First-principles data

According to PBEsol, a (1 0 0)-oriented t-lanthanum vanadate surface (film 11.3 angstroms in thickness) (remark: doubtful: it includes the strain energy of another functional's geometry) has a surface energy γ of 0.47 J/m².
At the LDA level, HfTa3Se7O (Pmm2) (remark: doubtful: it includes the strain energy of another functional's geometry) shows a mixing energy relative to HfTa3O8 and HfTa3Se8 in the Pmmm structure of 79.52 meV atom⁻¹.
At the r2SCAN level, a (1 0 0)-oriented α-cadmium sulphate surface (film 13.0 angstroms in thickness) shows an ionisation energy of 7.92 eV.
According to PBE0@PBE, Cd2SnGeO6 (R3) has a calculated widest band gap in the vicinity of the Fermi level of 3.302 eV and a calculated HOMO-LUMO gap of 3.302 eV.
At the HSE06 level, a (10-10)-oriented In6PN5 surface (P31m) (film 10.9 angstroms in thickness) (remark: doubtful: the step to a band edge, which was taken from another method's bands, may not hold here) shows a calculated E_gap of 1.11 eV.
According to r²SCAN+rVV10, the point defect Ti_Sb (3-fold site) in Sb2SSeI2 (P2_1/m) (1 out of 8) (remark: doubtful: it includes the strain energy of another functional's geometry) has a substitution energy of -1.91 eV.
According to PBEsol, a (11-20)-oriented EuGe2-type calcium disilicide surface (P-3m1) (film 7.7 angstroms in thickness) has a vacuum work function of 3.91 eV.
At the PBEsol level, the (010) surface of Pb2O3 (Cmcm) (11.1 Å film) shows a calculated E_gap of 1.20 eV.
At the PBE level, a sheet of Ti2PbBiO6 (R3) (2 layers) (remark: doubtful) shows a vacuum work function of 2.70 eV.
At the GLLB-SC level, CaHCl (P63/mmc) shows a calculated E_gap of 6.99 eV.
Experiment gives unstrained TiO2 (phase not stated) a band gap of 3.0 eV (298 K). At the PBE+U level, CaCl2-type titanium dioxide (-1.5% biaxial strain in the (100) plane) shows a calculated widest band gap in the vicinity of the Fermi level of 2.271 eV and a calculated HOMO-LUMO gap of 2.271 eV.
At the r2SCAN level, a (1 1 0)-oriented L10 NiPd surface (film 9.4 angstroms in thickness) shows a vacuum work function of 4.88 eV.
At the GFN1-xTB (tight binding) level, the point defect C_i (q = 0) in Si7C (P-43m) (periodic cell with 32 atoms) shows a density of states N(E) averaged over approximately EF ± 0.4 eV of 0.161 states/eV per atom.
At the rigid-ion Morse (force field) level, the (0001) surface of CaSnO3 (R-3) (15.2 Å film) shows a surface energy γ of 1.00 J/m².
At the PBE level, a (1 0 0)-oriented rutile rhodium dioxide surface (film 11.2 angstroms in thickness) shows a vacuum work function of 6.36 eV.
At the r2SCAN level, Sr-122 (SrFe2As2) (I4/mmm) (remark: doubtful) shows a density of states N(E) averaged over approximately EF ± 0.2 eV of 0.601 states/eV per atom.
At the optB88-vdW level, a (11-20)-oriented TaNbCN surface (R3m) (film 9.5 angstroms in thickness) shows a density of states N(E) averaged over approximately EF ± 0.2 eV of 0.467 states/eV per atom.
According to r²SCAN+SOC, a (11-20)-oriented InGa2ScN4 surface (P3m1) (film 5.0 angstroms in thickness) (remark: doubtful: it includes the strain energy of another functional's geometry) has a surface energy γ of 1.60 J/m².
According to GLLB-SC, CdI2-type platinum dioxide has a hole effective mass (harmonic mean over directions) of 2.260 m_e.
According to PBE+D3(BJ), an atomically thin sheet of WMoS3Se (Cm) (N = 2 layers) has a mean nearest-neighbor separation of 2.423 Å, a height difference Δz between the highest and lowest atoms of 9.478 Å and a mean layer spacing of 6.179 Å.
According to PET-MAD-S 1.6 (machine-learned potential), a (11-20)-oriented Si2GeSn surface (R3m) (H-capped slab of thickness 6.2 Å) has a surface energy γ relative to the bulk crystal and gas-phase H2 of 0.264 J/m².
According to LDA, a (11-20)-oriented Ga4AlAs5 surface (Cm) (film 8.1 angstroms in thickness) has an E_vac − E_CBM of 4.28 eV.
According to LDA, a (11-20)-oriented beta-diniobium nitride surface (film 10.5 angstroms in thickness) has a vacuum work function of 3.75 eV.
According to MS2, the point defect Vac_Hf (q = 0) (15-fold site) in Hf5Ga3 (P6_3/mcm) (Ga-rich limit, 32-atom supercell) (remark: doubtful: it includes the strain energy of another functional's geometry) has a ΔEf of 3.00 eV.